According to LDA, a (100) slab of CuIn2AsSe2 in I-4m2, no. 119 (8.4 Å thick layer) (remark: doubtful: it includes the strain energy of another functional's geometry) has a specific surface energy of 0.56 J/m².